Within r²SCAN, a neutral missing oxygen atom in trigonal NbLiO₃ is found to have a change of the net moment by a vacancy of 0.00 μB.